First-principles data

Task: estimate the r²SCAN+rVV10 result for a free-standing α-PbO₂-type (Pbcn) TiO₂(100) slab with 5 cation layers (indexed with a = 4.5 Å, b = 5.5 Å, c = 4.9 Å, no adsorbates) (remark: not checked against measurements; these methods wrongly put other TiO2 phases below rutile).
Answer: energy above the bulk P42/mnm rutile phase 550.6 meV per cation and bulk energy difference ΔE (parent crystal minus P42/mnm rutile) -26.6 meV per cation